Computed values

Ca3MnBr8 (space group #166) by r²SCAN+U+rVV10 -> max. atomic-sphere spin moment ms 4.59 Bohr magnetons
Zr5Sn2Si2 (space group #64) by DFT (r2SCAN) -> colour parameter L* 74, colour parameter a* -1, yellowness (b*) 2, CIELAB chroma C* 2